Calculated properties

formula, case, theory, "near-Fermi-level density of states (DOS, window half-width ≈ 0.4 eV) [states/eV per atom]"
Mn5Si3-type Y5Si3, "Cd_Si center, 1/18 substitution", OFR2, 0.667